AgCuCl2 in P-4m2 / PBE+D3(BJ) (remark: without LO-TO splitting) / highest zone-center phonon: 245 cm⁻¹
Ru3Pt in Imm2, no. 44 / r²SCAN / lattice constant a: 2.729 Å / lattice constant b: 8.669 Å / lattice constant c: 4.726 Å / density: 14.80 g/cm³ / mean distance to the nearest neighbour: 2.655 Å / shortest distance from Ru to its first shell of neighbours: 2.652 Å
BaGa2ZrO6 in P4/mmm, no. 123 / PBEsol / volume: 11.2 Å³ per atom
GeSiO4 in Cmmm, -0.8% biaxial strain in the (001) plane / PBE / volume: 8.8 Å³ per atom